Calculated properties

At the PET-OMat-S (machine-learned potential) level, Zn5Se2Te3 (R3m) shows a wavenumber of the lowest-lying optical phonon at the Brillouin zone centre (negative if imaginary) of 29.01 cm⁻¹.

According to rev-vdW-DF2, SiC (P6_3/mmc) has a wavenumber of the lowest-lying optical phonon at the Brillouin zone centre (negative if imaginary) of 35.18 cm⁻¹.

According to DFT (PBEsol), NbW2 (Fmmm) has a wavenumber of the lowest-lying optical phonon at the Brillouin zone centre (negative if imaginary) of 121.3 cm⁻¹.

At the MACE-MPA-0+D3(BJ) (machine-learned potential) level, CdHgTe2 (P3m1) (pressure: 2 GPa) shows a wavenumber of the lowest-lying optical phonon at the Brillouin zone centre (negative if imaginary) of 18.00 cm⁻¹.

According to DFT (PBEsol), InAlPAs (Pmm2) (uniaxial [001] strain of +0.5%) has a wavenumber of the lowest-lying optical phonon at the Brillouin zone centre (negative if imaginary) of 76.27 cm⁻¹.

According to DFT-LDA, PdNiSi2 (P4mm) has a wavenumber of the lowest-lying optical phonon at the Brillouin zone centre (negative if imaginary) of 153.2 cm⁻¹.

At the DFT (r2SCAN) level, GaAl5P3As3 (P3m1) (-2% (0001) biaxial strain) shows a wavenumber of the lowest-lying optical phonon at the Brillouin zone centre (negative if imaginary) of 51.09 cm⁻¹, an orientationally averaged electronic relative permittivity ε_r,∞ of 8.082, a directionally averaged long-wavelength refractive index of 2.843 and an extraordinary minus ordinary refractive index of 0.038.

According to SevenNet-l3i5 (machine-learned potential), TlTaO3 (Pbcm) has a wavenumber of the lowest-lying optical phonon at the Brillouin zone centre (negative if imaginary) of -28.90 cm⁻¹.

At the PET-OMat-S (machine-learned potential) level, K2NiF4-type Ba2SnO4 (+3% (001) biaxial strain) shows a wavenumber of the lowest-lying optical phonon at the Brillouin zone centre (negative if imaginary) of 29.32 cm⁻¹.

At the SevenNet-0 (machine-learned potential) level, Hf2ZrNbO8 (R3m) shows a wavenumber of the lowest-lying optical phonon at the Brillouin zone centre (negative if imaginary) of 77.09 cm⁻¹.

According to PET-OMat-S (machine-learned potential), In4Ga3Sb7 (R3m) has a wavenumber of the lowest-lying optical phonon at the Brillouin zone centre (negative if imaginary) of 19.69 cm⁻¹.

At the PBE+D3(BJ) level, Zn3In2S6 (P3m1) (+1.2% (0001) biaxial strain) shows a wavenumber of the lowest-lying optical phonon at the Brillouin zone centre (negative if imaginary) of 31.61 cm⁻¹.

At the MACE-MPA-0 (machine-learned potential) level, NiCu2 (Fm-3m) shows a wavenumber of the lowest-lying optical phonon at the Brillouin zone centre (negative if imaginary) of 160.9 cm⁻¹.

At the DFT (PBEsol) level, RuPt (P4/mmm) (-1.6% biaxial strain in the (001) plane) shows a wavenumber of the lowest-lying optical phonon at the Brillouin zone centre (negative if imaginary) of 161.9 cm⁻¹.

At the RPBE level, GaTaC2 (P6_3mc) shows a wavenumber of the lowest-lying optical phonon at the Brillouin zone centre (negative if imaginary) of 67.30 cm⁻¹ and an orientationally averaged electronic relative permittivity ε_r,∞ of 13.85.

According to PET-MAD-S 1.6 (machine-learned potential), NbHfSiGe (Pmmm) has a wavenumber of the lowest-lying optical phonon at the Brillouin zone centre (negative if imaginary) of -133.3 cm⁻¹.

According to PET-OMat-S+D3(BJ) (machine-learned potential), VSnS4 (P3m1) has a wavenumber of the lowest-lying optical phonon at the Brillouin zone centre (negative if imaginary) of 29.16 cm⁻¹.

At the PET-OMAD-S (machine-learned potential) level, ZrNb7N8 (C2/m) shows a wavenumber of the lowest-lying optical phonon at the Brillouin zone centre (negative if imaginary) of 63.84 cm⁻¹.

At the DFT (r2SCAN) level, L12 LaSn3 (uniaxial [001] strain of +0.75%) shows a wavenumber of the lowest-lying optical phonon at the Brillouin zone centre (negative if imaginary) of 37.93 cm⁻¹.

At the SevenNet-0 (machine-learned potential) level, CdSnSeTe (Ima2) shows a wavenumber of the lowest-lying optical phonon at the Brillouin zone centre (negative if imaginary) of -32.29 cm⁻¹.

According to GFN1-xTB (tight binding), L12 Ni3Si (+1.2% (111) biaxial strain) has a wavenumber of the lowest-lying optical phonon at the Brillouin zone centre (negative if imaginary) of -72.64 cm⁻¹.

At the DFT (r2SCAN) level, HfAg (P4/nmm) shows a wavenumber of the lowest-lying optical phonon at the Brillouin zone centre (negative if imaginary) of 118.1 cm⁻¹.

At the PBE+D3(BJ) level, InGa3TeSe3 (P3m1) (pressure: 3 GPa) shows a wavenumber of the lowest-lying optical phonon at the Brillouin zone centre (negative if imaginary) of 26.90 cm⁻¹.

At the DFT (PBE) level, rock-salt AlN (-2% (001) biaxial strain) shows a wavenumber of the lowest-lying optical phonon at the Brillouin zone centre (negative if imaginary) of 356.9 cm⁻¹.